Computed values

Formula	Symmetry	Method	Remark	Energy of formation [eV/atom]
Ni4Mn3Cu	Fmm2	r2SCAN meta-GGA	-	-0.07
At2I	C2	DFT-LDA	-	-0.36
CdHgSeTe	R3m	GGA-PBEsol	-	-0.32
ordered Mg0.25Cd0.5Zn0.25O	Pm	DFT-LDA	-	-1.78
Sc3NiAl5	P-62m	r2SCAN-L	-	-0.59
BeZnTeS	Pm	r2SCAN meta-GGA	-	-0.71
ZrMoN	P4/nmm	DFT-LDA	doubtful: it includes the strain energy of another functional's geometry	-1.42
PtAl7	Fmmm	HSE06 hybrid DFT	doubtful: it includes the strain energy of another functional's geometry	-0.28
CsAgO2	Pmmm	SCAN	-	-0.75
ordered Cd0.5Zn0.5Sn0.5Ge0.5O2	Pm	HSE06 hybrid DFT	-	-1.15
ordered Mg0.25Zn0.75S0.25Te0.75	Amm2	WC	doubtful: it includes the strain energy of another functional's geometry	-0.52
Au2HgGeS2Te2	Fmm2	r2SCAN meta-GGA	-	-0.07
VRuPdAu	Pmmm	DFT-LDA	doubtful: it includes the strain energy of another functional's geometry	0.00
NaPS3	Immm	r2SCAN meta-GGA	-	-0.67
In3PAsSb	P3m1	optPBE-vdW	-	-0.14
ordered Mg0.25Cd0.25Hg0.5Se	Cm	GGA-PBEsol	-	-0.54